- In5PAs4 [R3m], (11-20) surface, 4.3 Å film: DFT-r2SCAN valence band maximum below the vacuum level 5.38 eV
- HfO2(100) surface [P42/nmc], t_film = 5.4 Å: DFT-PBE valence band maximum below the vacuum level 4.81 eV
- cubic GaAs(110) surface, t_film = 4.1 Å: optB88-vdW valence band maximum below the vacuum level 5.34 eV [experiment: ionisation energy = 5.49 eV ((110) face, photothreshold)]
- Sr2HfZrO6(100) surface [I4/m], t_film = 8.6 Å: DFT-r2SCAN valence band maximum below the vacuum level 6.11 eV